First-principles data

When InSeCl (space group Pmmn) (carriers: electrons, per-atom: 0.02) is calculated with r2SCAN, the r2SCAN superconducting T<sub>c</sub> for n-type doping of 0.02 electrons/atom is 0.9 K, the superconducting critical temperature T<sub>c</sub> at an electron doping of 0.02 per atom (anisotropic theory, r2SCAN) is 0.9 K, the e-ph coupling parameter for 0.02 excess electrons per atom using the r²SCAN functional is 0.47 and the logarithmic moment ω<sub>log</sub> of the r2SCAN Eliashberg spectral function at a doping level of 0.02 e⁻/atom is 10.7 meV.